[transition-state theory on r2SCAN+rVV10] amorphous Si₃₆N₂₂C₂₈H₅₄ (SiCN:H, [H] = 39 at.%), reaction Si-CH3 + H2 → Si-H + CH4 of one molecule with one Si-CH3 bond, at one 1.87 Å bond picked as typical, with the attacked Si bonded to 2 N and 2 C, and the leaving C to 3 H and 1 Si at angles of 107°, 111° and 115° to the bond (remark: not checked against measurements; the glass is a bond-switching model; other bonds change too; no tunnelling or back reaction): log10 of the pre-exponential factor in s⁻¹ at 900 °C, including the zero-point contribution = 11.4
[transition-state theory on r2SCAN+rVV10] porous organosilicate glass (SiCOH) with two methyl groups to three Si (modelled as Si27C18O45H54), reaction Si-CH3 + HF → Si-F + CH4 of one molecule with one Si-CH3 bond, at one 1.84 Å bond picked for a low product, with the attacked Si bonded to 3 O and 1 C, and the leaving C to 3 H and 1 Si at angles of 109°, 111° and 113° to the bond (remark: not checked against measurements; the glass is a bond-switching model; no tunnelling or back reaction): log10 of the pre-exponential factor in s⁻¹ at 900 °C, including the zero-point contribution = 12.5
[transition-state theory on r2SCAN+rVV10] amorphous hydrogenated silicon carbide (a-SiC:H) containing 42 at.% hydrogen (Si₄₀C₄₄H₆₀ model), reaction Si-C + H2 → Si-H + H-C of one molecule with one Si-C bond, at one 1.88 Å bond picked as typical, with the attacked Si bonded to 4 C, and the leaving C to 2 H and 2 Si at angles of 107°, 108° and 111° to the bond (remark: not checked against measurements; the glass is a bond-switching model; other bonds change too; no tunnelling or back reaction): log10 of the pre-exponential factor in s⁻¹ at 900 °C, including the zero-point contribution = 9.4
[transition-state theory on r2SCAN+rVV10] SiOCN glass (H atomic fraction 11%, model stoichiometry Si₄₀O₄₀N₁₈C₁₀H₁₄), reaction Si-N + H2O → Si-OH + H-N of one molecule with one Si-N bond, at one 1.68 Å bond picked for a low transition state, with the attacked Si bonded to 3 O and 1 N, and the leaving N to 1 H and 2 Si at angles of 118° and 125° to the bond (remark: not checked against measurements; the glass is a bond-switching model; the attacked bond doesn't fully break; no tunnelling or back reaction): log10 of the pre-exponential factor in s⁻¹ at 900 °C, including the zero-point contribution = 12.8